DFT results

1. Si2SnGe [P4/mmm], (110) surface, 10.9 Å film: PET-OMAD-S (machine-learned potential) surface energy γ 0.42 J m⁻²
2. mitrofanovite Pt₃Te₄, (101̄1) surface plane, 3.4 Å slab: GGA-PBE surface energy γ 0.41 J m⁻²
3. MoW₂Ta [Cmm2, No. 35], (010) surface plane, 4.5 Å slab: EAM (force field) surface energy γ 2.32 J m⁻²
4. alpha-germanium(II) telluride, (112̄0) surface plane, 12.7 Å slab: GGA-PBEsol (remark: doubtful: it includes the strain energy of another functional's geometry) surface energy γ 0.38 J m⁻²
5. KLaTiO4 [P4/nmm], (100) surface, 3.8 Å film: MACE-MPA-0+D3(BJ) (machine-learned potential) surface energy γ 0.92 J m⁻²
6. ordered TiSi₀.₅Ge₀.₅ [C2/m, No. 12], (010) surface plane, 3.6 Å slab: GGA-PBEsol surface energy γ 1.75 J m⁻²
7. RuNiAl2 [P4/mmm], (110) surface, 6.3 Å film: r²SCAN surface energy γ 2.13 J m⁻²
8. Au₂SrAs₂ [P4/nmm, No. 129], (100) surface plane, 9.0 Å slab: revPBE+D3(BJ) (remark: doubtful: it includes the strain energy of another functional's geometry) surface energy γ 1.07 J m⁻²